Calculated properties

r2SCAN+rVV10 gives an unsupported 6-cation-layer (001) slab cleaved from ferroelectric o-Hf0.5Zr0.5O2 (Pca21) (polar axis c, Hf and Zr in alternate planes, with 1 × (O²⁻ added on the positive face and O²⁻ taken off on the negative face) per 26 Å² cell, faces named by its polarization as cut) (remark: not checked against measurements; the film left that phase as it relaxed, and what it became depends on the search) a mean bond length of O bound to 2 cations (at the polarization's positive face) of 2.03 Å, a mean Bader charge of O bound to 2 cations (at the polarization's positive face) of -1.28 e, a mean bond length of O bound to 3 cations (at the polarization's positive face) of 2.05 Å, a mean Bader charge of O bound to 3 cations (at the polarization's positive face) of -1.27 e, a mean bond length of O bound to 4 cations (at the polarization's positive face) of 2.24 Å and a mean Bader charge of O bound to 4 cations (at the polarization's positive face) of -1.37 e. r2SCAN+rVV10 gives an M-phase (P21/c) HfO2 (110) film with 8 layers of metal ions and vacuum on both sides (2×1 in-plane supercell, unpassivated) (remark: not checked against measurements) a mean bond length of O bound to 2 cations (at the surface) of 1.98 Å, a mean Bader charge of O bound to 2 cations (at the surface) of -1.25 e, a mean bond length of O bound to 3 cations (at the surface) of 2.10 Å and a mean Bader charge of O bound to 3 cations (at the surface) of -1.31 e.